r2SCAN meta-GGA predicts that ordered AlAs0.8Sb0.2 (I-4m2) has a shear modulus (Hill average) of 41.88 GPa, a Young's modulus (Hill average) of 105.1 GPa, an elastic constant C11 of 135.6 GPa, an elastic constant C12 of 26.81 GPa and an elastic constant C13 of 52.27 GPa.
HSE06 hybrid DFT gives Ti3Pt (Pm-3n) (+1.5% shear strain between [001] and [110]) (remark: without LO-TO splitting) a highest zone-center phonon of 308 cm⁻¹.
DFT (PBEsol) predicts that Ga2AsPS6Se2 (P1) has a mean electronic relative permittivity of 6.798 and a long-wavelength refractive index (mean over directions) of 2.607.
DFT (PBEsol) gives KAuSe (Cmcm) a shear modulus (Hill average) of 7.29 GPa, a Young's modulus (Hill average) of 18.86 GPa, a Poisson's ratio (Hill average) of 0.293, a longitudinal speed of sound in a polycrystal of 2.031 km/s and a transverse speed of sound in a polycrystal of 1.098 km/s.
PET-OMAD-S (machine-learned potential) predicts that ordered Sn0.125Ge0.125Si0.75 (Pmm2) (at a pressure of 2 GPa) (remark: without LO-TO splitting) has a highest zone-center phonon of 488 cm⁻¹.
CAM-B3LYP+SOC gives Cd3ZnS3Se (Pm) a volume of 24.9 Å³ per atom.
DFT (PBEsol) predicts that TaRhCo4 (F-43m) has a formation energy of -0.19 eV per atom.
DFT-LDA gives Sb2SSe2 (C2/m) a volume of 25.2 Å³ per atom.